Calculated properties

1. BeZn3Te3S (R3m): TPSS hole conductivity effective mass (directional harmonic mean) 0.313 m_e
2. C5H4N2O2 (P21/m): HISS (remark: doubtful) hole conductivity effective mass (directional harmonic mean) 7.333 m_e
3. AlKO$_4$Si (No. 82), (001)-plane biaxial strain: -0.5%: DFT (r2SCAN) hole conductivity effective mass (directional harmonic mean) 2.442 m_e, median of the optical transition energies 13.80 eV, energy relative to the unstrained structure 0.352 meV atom⁻¹, average in-plane stress (tensile positive) -0.520 GPa
4. PbRb$_2$Se$_2$ (No. 72): DFT (PBEsol) hole conductivity effective mass (directional harmonic mean) 2.346 m_e
5. defect chalcopyrite HgGa2Se4 (I-4), +2% uniaxial strain along [001]: AM05 hole conductivity effective mass (directional harmonic mean) 0.244 m_e
6. Al$_2$Ga$_3$In$_2$P$_7$ (No. 160), [1$\bar{1}$00] axis strained uniaxially by -1.5%: DFT (r2SCAN) hole conductivity effective mass (directional harmonic mean) 0.329 m_e, energy relative to the unstrained structure 1.940 meV atom⁻¹, σ$_{uniaxial}$ (tensile > 0) -1.869 GPa
7. C$_{10}$H$_{12}$N$_2$ (No. 14), at p = 0.5 GPa: PBEsol+D3(BJ) hole conductivity effective mass (directional harmonic mean) 1.911 m_e
8. BrC$_7$F$_4$N (No. 33), at p = 3 GPa: r²SCAN+D3(BJ) hole conductivity effective mass (directional harmonic mean) 2.315 m_e
9. ordered Hg$_{0.5}$Cd$_{0.5}$S (No. 160), using the HgZnS$_2$ cell parameters: DFT (r2SCAN) hole conductivity effective mass (directional harmonic mean) 0.219 m_e
10. CaMgMo$_2$N$_6$ (No. 1), +2% (010) biaxial strain, out-of-plane dimension fixed: vdW-DF hole conductivity effective mass (directional harmonic mean) 1.093 m_e
11. hydrogen bromide phase III (No. 36), (001)-plane biaxial strain: +1.2%: DFT (r2SCAN) hole conductivity effective mass (directional harmonic mean) 1.248 m_e
12. BePb$_3$S$_4$ (No. 121): AM05 hole conductivity effective mass (directional harmonic mean) 0.478 m_e